| Crystal | Space group | System | Method | Remark | Result |
|---|---|---|---|---|---|
| gaseous NiHCl | - | name: chlorohydridonickel | ωB97X-D3(BJ) | - | zero point energy (ZPE) 0.165 eV |
| N2 on Si(111) terminated by one H atom per surface Si atom | - | undissociated, 0.87 molecules/nm² | r²SCAN+rVV10 | not checked against measurements | adsorption energy (negative if bound) -0.06 eV |
| B-doped 3C-SiC (F-43m) with 3.12% of the C sites substituted (1.5×10²¹ cm⁻³) | - | periodic neutral impurities, r2SCAN lattice of the undoped host, spin-orbit coupling neglected | TASK on r²SCAN geometries | not checked against measurements; its carriers are neither clearly free nor bound; the valence band edge is ill-defined | calculated mean height above the valence band edge of the minority-spin impurity band in the forbidden gap 0.18 eV; calculated bottom of the in-gap minority-spin impurity band, measured from the valence band maximum -0.07 eV; calculated in-gap IB maximum, E_max − Ev (minority spin) 0.37 eV; minority-spin in-gap impurity band filling 58 %; proportion of the impurity-induced minority-spin gap states residing on boron 18 %; contribution of the atoms neighboring B to the minority-spin in-gap impurity band 18 % |
| amorphous In-Ga-Zn oxide (In:Ga:Zn = 4:1:1) | - | O atom (bonded to 3 In and 1 Ga; 3.89 Å from the defect) at interstitial H (charge -1; as a hydroxyl; nearest metals Zn at 2.3 Å, In at 2.5 Å, In at 2.6 Å, In at 2.6 Å and In at 2.8 Å) | HSE06 on r²SCAN geometries | such values missed their lab check; a learned potential made the glass; it may ionize in a larger cell; metals trap two of the electrons, and in HSE06 such forms are almost never as stable as charge +1 | C_Q(¹⁷O) 3.23 MHz |
| chlorine interstitial (Cl_i) in a-InGaZnO4 quenched at a rate of 270 K/ps | - | site where it relaxes to chloride at q = -1, with a Cl–Zn bond of 2.34 Å and a Cl–In bond of 2.53 Å, Fermi level at the CBM, referenced to ½Cl2 | HISS | a learned potential made the glass; not checked against measurements; one site in one model | ΔEf (charge -1) -1.79 eV |
| amorphous AlN with one added La atom | - | averaged over cells with only the lowest-energy site of each counted | PBEsol on r²SCAN geometries | not checked against measurements; a learned potential made the glass | (3+/+) transition level above the valence band 0.93 eV |
| (101) surface of α-cristobalite SiO2 with 4.9 F/nm² | - | ligand transfer F* + HI → I* + HF, which hands I to a top Si atom (originally bonded to 3 O and 1 F), surface unit cell of 1.63 nm² | ωB97M-V//r²SCAN+rVV10 with a CCSD(T) cluster correction | r2SCAN+rVV10 missed its lab check on barriers | intrinsic barrier from the adsorbed state 2.27 eV; ETS relative to the separated reactants 2.03 eV; Ea,rev (from the adsorbed products) 1.45 eV; overall barrier including desorption (largest rise from any state to a later one) 2.27 eV |
| dissociative electron attachment to gas-phase In(CF3) giving CF3⁻ and In | - | - | CCSD(T)//ωB97X-D3(BJ) | not checked against measurements | thermodynamic energy threshold E_thr at 0 K 0.70 eV |
| amorphous Al2O3 surface bearing 7.2 OH groups per nm² | - | reaction Mo(CO)6 → Mo(CO)5* + CO at a full inhibitor layer of (dimethylamino)dimethyl(octyl)silane (bound by SiMe2(nOct)(NMe2) + H* → SiC10H23* + C2H7N; 2.7 per nm²), 1.11 nm² surface unit cell | optB88-vdW//r²SCAN+rVV10 | not checked against measurements; from a constrained structure, not a true saddle; one patch of a glass that a learned potential made; the slab has a lower form | apparent activation energy relative to the separated reactants 5.58 eV; transition-state energy relative to the adsorbed state 6.63 eV |
| bare W(110) surface | - | reaction Hf(MeCp)2Me(OMe) → C14H19HfO* + H* (by C-H scission; Hf(MeCp)2Me(OMe) = methoxo(methyl)bis(methylcyclopentadienyl)hafnium) at a full inhibitor layer of acetic acid (bound by AcOH → C2H3O2* + ½ H2; 7.4 per nm²), in-plane cell area 1.48 nm², pressure of the gas 10 Pa | transition-state theory on optB88-vdW//r²SCAN+rVV10 | not checked against measurements; from a constrained structure, not a true saddle; its electronic state is in doubt; the inhibitors move aside, over an unknown barrier; with estimated vibrations | Arrhenius activation energy Ea with the adsorbed state as initial state, T = 250 °C 4.76 eV; log10 of the rate constant from the adsorbed state in s⁻¹ at 250 °C -35.2 |
| bare Ru(0001) | - | reaction [C3H7O]* + Hf(NMe2)4 → NMe2* + [C3H7O]Hf(NMe2)3 (Hf(NMe2)4 = tetrakis(dimethylamido)hafnium) at a full inhibitor layer of isopropanol (bound by iPrOH → C3H7O* + ½ H2; 3.8 per nm²), less one molecule per cell,, 1.57 nm² cell | r²SCAN+rVV10 | not checked against measurements; from a constrained structure, not a true saddle; the top may be a constrained point on the way into the layer | apparent activation energy relative to the separated reactants -0.39 eV |
| bare Ir(111) surface | - | reaction F* + H* → HF (ligand's removal by adsorbed hydrogen; following HF → F* + H*), surface cell area 1.02 nm² | r²SCAN+rVV10 | not checked against measurements | E_act, measured from the start of the reaction coordinate 0.61 eV; activation energy of the reverse reaction starting from the adsorbed products 0.53 eV |
| an isolated pair of neutral Mg and Y atoms | - | lowest electronic state found, spin-unrestricted | scalar-relativistic CCSD(T) | unlike r2SCAN's | net number of unpaired electrons at 1.6 Å 1; net number of unpaired electrons at 2.8 Å 1 |
| SiGe | F-43m | Ge knock-on, E_PKA = 18.8 eV, one run, T = 0 K, 144 atoms, CN = 4 (Si), initial velocity along [0.17 -1 0.01], 48° off the PKA→bonded neighbor vector, impact parameter b = 1.6 Å to Si 4.3 Å ahead | HSE06 on r²SCAN geometries | not checked against measurements | total formation energy of the relaxed residual defects 7.11 eV |
| 3C-SiC | F-43m | Ni on Si's site, in its lowest form at each charge | HSE06 hybrid DFT | not checked against measurements | formation energy change ΔE_form at the VBM for defect charge -1 and a -1.5% hydrostatic change in cell volume 66 meV; formation energy change ΔE_form at the VBM for defect charge -1 and a +1.5% hydrostatic change in cell volume -66 meV; ΔEf at -2% biaxial strain in the (001) plane, lowest-energy defect orientation, q = -1, EF = E_VBM 13 meV; ΔEf at +2% biaxial strain in the (001) plane, lowest-energy defect orientation, q = -1, EF = E_VBM -283 meV; strain-induced shift in formation energy for the lowest-energy defect orientation, uniaxial stress along [110], -1% strain, q = -1, EF = E_VBM -41 meV; strain-induced shift in formation energy for the lowest-energy defect orientation, uniaxial stress along [110], +1% strain, q = -1, EF = E_VBM -74 meV |
| the reaction 1/2 [RhCl(CO)2]2(g) + 1/2 chd(g) → Rh(s) + 1/2 C6H6(g) + 2 CO(g) + HCl(g) | - | chd: 1,3-cyclohexadiene | rev-vdW-DF2 | this method missed its lab check, putting depositions too far uphill | ΔE_rxn (electronic) 1.50 eV; reaction free energy at 200 °C with each gas at 1 bar -0.33 eV; reaction free energy at 300 °C with each gas at 1 bar -0.67 eV; reaction free energy at 400 °C with each gas at 1 bar -1.01 eV |
| pristine Mo(110) | - | C atom (in C8H13Pt; bonded to 3 H and Pt) of the adsorbed product of the step Pt(MeCp)Me3 → Pt(MeCp)Me2* + Me*, adsorbed at an areal density of 0.89/nm² | r²SCAN ΔSCF on r²SCAN+rVV10 geometries | not checked against measurements; the product may have lower forms; a charge-transfer final state, so the main line may lie higher | C 1s XPS chemical shift vs. C bonded to 3 H and Pt in gas-phase (MeCp)PtMe3 (adsorbate-free surface work function added) -1.25 eV; final-state (screening) part of the C 1s shift (relative to C bonded to 3 H and Pt in gaseous Pt(MeCp)Me3, after adding the adsorbate-free surface's work function) -2.08 eV |
| 12.5% Ce-substituted polar orthorhombic HfO2 (Pca21) with layer-by-layer dopant filling of adjacent cation planes normal to a | - | shift-across path via Pbcm (O crosses the cation planes), homogeneous reversal, Hf28Ce4O64 cell, zero stress | DFT (PBEsol) | not checked against measurements | ΔEsw (switching barrier) 160.7 meV per formula unit; energy of the polarization-reversed state with respect to the starting state, for a fixed dopant arrangement 0.0 meV per formula unit; spontaneous polarization Ps (half the switched charge along c) 69.2 μC/cm2 |
| free pair of neutral barium and lutetium atoms | - | state: lowest found, energy reference: free atoms | scalar-relativistic r²SCAN | not checked against measurements | interatomic potential at 0.4 Å 8440.5 eV; interatomic potential at 0.45 Å 5807.0 eV; interatomic potential at 0.5 Å 4129.9 eV; interatomic potential at 0.6 Å 2243.0 eV; interatomic potential at 0.7 Å 1273.5 eV; interatomic potential at 0.8 Å 752.6 eV |
| gas-phase dissociation TaCl4(NHtBu) → TaCl3(NHtBu) + Cl | - | - | B2GP-PLYP-D3(BJ)//ωB97X-D3(BJ) | not checked against measurements | bond dissociation energy D_0 3.83 eV |
| SiH2OCH(CH2N(CH3)2)(CH3) adsorbed on the Ni(111) surface | - | - | rev-vdW-DF2 | - | d_O–Si of the adsorbed species 1.65 Å; longest Si-H bond length in the adsorbate 1.74 Å |
| cyclo[CH(SiCl)CHCHCHCH]* → cyclo[CH(Si)CHCHCHCH]* + Cl* on Ni/Si-terminated NiSi(111) | - | - | r²SCAN+rVV10//rev-vdW-DF2 | not checked against measurements | reaction energy for separately adsorbed reactants and products -0.73 eV |
| amorphous In-Ga-O with In:Ga = 2:1 | - | In atom (neighbours O at 2.11, 2.13, 2.15, 2.17 and 2.26 Å; nearest metal In at 3.16 Å; 4.7 Å from the defect) at an O vacancy (charge +1; the missing O was bonded to 3 In and 1 Ga; nearest metals In at 1.9 Å, In at 2.1 Å, Ga at 2.2 Å, In at 2.7 Å and Ga at 3.3 Å) | r2SCAN meta-GGA | a learned potential made the glass; this form is never the stable one in HSE06 | s contribution to the local spin moment in the PAW sphere 0.002 electrons; atomic p spin population (PAW sphere) 0.001 electrons; d-orbital spin population in the atom's PAW sphere 0.000 electrons |
| bare RuAl(110) | - | Cl atom (bonded to Al and 2 Ru of the surface) of reacted AlMe2Cl (split into C2H6Al (on Ru) and Cl (on Al and Ru)), coverage 1.00 per nm² | PBEsol ΔSCF on r²SCAN+rVV10 geometries | its lab check passed, but had no case like this; other products may be lower | BE(Cl 2p3/2) relative to the Fermi edge with single-line experimental calibration 198.97 eV |
| trisilylamine adsorbed on bare β-Ga2O3(010) | - | coverage 0.73 per nm², intact | r²SCAN+rVV10 | not checked against measurements; the surface is metastable, as it has a lower form; at best metastable, as a reacted form is lower in r2SCAN+rVV10 | adsorption energy (negative if bound) -2.19 eV |
| bilayer of H-MoSTe (S-Mo-Te from the bottom) on MoSe2 in AbA AcA stacking | - | site letters run upward, cations lowercase and anions uppercase, layers constrained to equal in-plane lattice constants | optB86b-vdW | not checked against measurements | electrostatic potential difference (vacuum above minus vacuum below) 1391.3 mV |
| Zn at the Σ11 [1-10] symmetric tilt grain boundary with (113) boundary plane in fcc Cu | - | taking the place of copper atoms, 3.14 solute atoms per square nanometre | PBEsol + Landauer transport | the same calculation in r2SCAN missed its lab check on pure metals' clean boundaries; may not be converged | excess specific resistance relative to the clean boundary 0.0122 fΩ m²; areal resistance 0.0773 fΩ m²; average reflection probability R 8.09 %; Landauer G/A 1.046 ×10¹⁵ S/m² |
| substitutional nitrogen impurity (N_O) in an amorphous oxide of Ga and Zn in the atomic ratio 1:5 | - | 3-fold O site, pre-defect distances 1.82/1.84 Å to Ga and 1.98 Å to Zn | HSE06 (relaxed in HSE06) | a learned potential made the glass; not checked against measurements, and a related check on crystals missed; the RPA puts such levels lower in energy; one site in one model | (+/-) transition level below the conduction band 1.81 eV |
| polar orthorhombic (Pca21) HfO2 | - | (001) film at -1% biaxial strain, single domain, axis 1 the long one and 3 along the polarization as counted from fluorite | DFT (PBEsol) | not checked against measurements | C44 93 GPa; C55 99 GPa; C66 144 GPa |
| the aqueous cleavage of the Si-O bond of Si(OH)2F-OSiH3 (a cluster model of SiO2) by HCl | - | 3 further explicit waters, etchant at 1 mol/L, its parts already together, direct path with no adduct | ωB97M-V/C-PCM//B3LYP-D4 | this method missed its lab check | complexation free energy at 25 °C (reactant complex minus separated reactants) 20.2 kJ/mol; ΔG‡ relative to separated reactants (Si–Cl forming, Si–O breaking, 2 H transfers, 25 °C) 83.1 kJ/mol; G_rel of the product complex (25 °C, reference: infinitely separated reactants) 58.6 kJ/mol |
| bond-breaking step that turns adsorbed AlH(CH3)2F into adsorbed Al(CH3)2F plus hydrogen adatom on Al/Ir-terminated IrAl(110) | - | - | harmonic transition-state theory on RPBE//rev-vdW-DF2 | - | log10 of the backward rate constant in site⁻¹ s⁻¹ at 300 °C and unit coverages 10.9 |
| WOClF3···AlCl2F product complex formed by gas-phase ligand exchange between WOF4 and AlCl3 | - | singlet state | ωB97X-V | - | Al–F separation for the bond created by the reaction 1.76 Å; MBO of the Al–F bond that forms in the reaction 0.74 |